Simulation summary

GFN1-xTB (tight binding) predicts that SnBi₂Se₄ (tin bismuth selenide) (Cmme) has a transverse elastic wave velocity in the polycrystal of 2.158 km s⁻¹ and a Debye characteristic temperature from elastic data of 243.8 K.